First-principles data

[DD-PBE0 on HSE06 geometries] alpha-quartz silica, F(O)–S(O) center, charge 0, spin 1/2, about C1 symmetry, nucleus: F with 1 Si at 1.58 Å, part of the defect, 2.88 Å from the atom with the most spin (remark: this charge is never the stable one): isotropic part of the fluorine-19 hyperfine coupling = -4.18 MHz, axial component b of the fluorine-19 hyperfine interaction (A∥ = a_iso + 2b) = 1.27 MHz, integrated spin magnetization in the atom's Voronoi volume = 0.001 electrons
[HSE06 hybrid DFT] tetragonal zirconium silicate (I41/amd), F(O)–V(Si) center, charge 0, spin 1/2, about Cs symmetry, nucleus: F with 2 Zr at 2.04 to 2.24 Å, part of the defect, 2.65 Å from the atom with the most spin (remark: in a test radical the isotropic part was over 25% off the all-electron value): isotropic part of the fluorine-19 hyperfine coupling = -7.36 MHz, axial component b of the fluorine-19 hyperfine interaction (A∥ = a_iso + 2b) = 2.16 MHz